tetragonal Ta4MoC4 (I4/m, #87) by SCAN+rVV10 => cell volume per atom 12 Å³ per atom
Cs2NaLiSe2 (P-4m2) by GGA-PBEsol => static k value 11
orthorhombic Mg2CuZnO4 (Pmm2, #25) by optB88-vdW => average DOS within approximately ±0.2 eV of the Fermi level 0.102 states/eV per atom
Ir2CuZn (P4mm), +0.75% uniaxial strain along [100] by HSE06 hybrid DFT (remark: without LO-TO splitting) => highest phonon wavenumber at q = 0 (without LO–TO splitting) 221 cm-1
rhombohedral CdRhF6 (R-3, #148) by GGA-PBEsol => cell volume per atom 14 Å³ per atom
tetragonal TaIrPtNi (I-4m2, #119) by PET-OMat-S (machine-learned potential) => ΔEf -0.6 eV/atom
rhombohedral BeZn3SeTe3 (R3m, #160) by r2SCAN meta-GGA => CBM effective mass 0.19 m0
cubic magnesium polonide (F-43m, #216) by HSE06 hybrid DFT (remark: without LO-TO splitting) => highest phonon wavenumber at q = 0 (without LO–TO splitting) 220 cm-1
orthorhombic CGe3Si (Imm2, #44) by r²SCAN+rVV10 => ΔEf 0.4 eV/atom
orthorhombic Ti4CN3 (Pmmm, #47) by r2SCAN meta-GGA (remark: without LO-TO splitting) => highest phonon wavenumber at q = 0 (without LO–TO splitting) 656 cm-1
tetragonal PbZn3S4 (I-42m, #121) by r²SCAN0 => calculated energy gap 3.0 eV
SrGeAs2O8 (C2/m) by r²SCAN+D3(BJ)-ATM (remark: doubtful) => hole effective mass mh* harmonically averaged over directions 2.014 m0
hexagonal IrPd (P-6m2, #187) by GGA-PBEsol => compression modulus 293 GPa
tetragonal ordered ZnS0.2Te0.8 (I-4, #82) by DD-PBE0 => calculated energy gap 2.1 eV
Ba4AsP11 (P1) by GGA-PBEsol => cell volume per atom 24 Å³ per atom
orthorhombic Ca2TaNO3 (Cmcm, #63), lattice fixed to that of Sr2TaNO3 by GW (G₀W₀@r²SCAN) => calculated energy gap 2.0 eV
trigonal barium disilicide (P-3m1, #164), [11-20] axis strained uniaxially by -0.8% by DFT-LDA => average DOS within approximately ±0.2 eV of the Fermi level 0.349 states/eV per atom, average Fermi velocity 6.035 10⁵ m/s, ΔE vs. the undeformed cell 0.359 meV atom⁻¹, uniaxial stress (tension positive) -0.748 GPa
tetragonal LiZn2ScO4 (I-42m, #121) by GGA-PBEsol => cell volume per atom 12 Å³ per atom
monoclinic scandium dioxide (C2/m, #12), [100] axis strained uniaxially by +1.5% by HSE06 hybrid DFT => cell volume per atom 11 Å³ per atom
trigonal WTiAl10 (P312, #149) by GGA-PBEsol => average DOS within approximately ±0.4 eV of the Fermi level 0.514 states/eV per atom, shear modulus (VRH average) 71.29 GPa, VRH Young's modulus 177.0 GPa, elastic constant C11 194.2 GPa, elastic constant C12 79.17 GPa, elastic constant C13 63.27 GPa
trigonal RbK2Cl3 (P-3m1, #164) by mBEEF => ΔEf -2.3 eV/atom
rhombohedral Ga3Al2P2Sb3 (R3m, #160) by MS0 (remark: doubtful: it includes the strain energy of another functional's geometry) => ΔEf -0.3 eV/atom
hexagonal BaCuP (P-6m2, #187) by vdW-DF2 => minimum optical phonon frequency ω_min at the Γ point (imaginary modes negative) 93.73 cm-1
orthorhombic ordered Sn0.5Ge2.5Pb (Cmm2, #35) by r2SCAN meta-GGA => cell volume per atom 29 Å³ per atom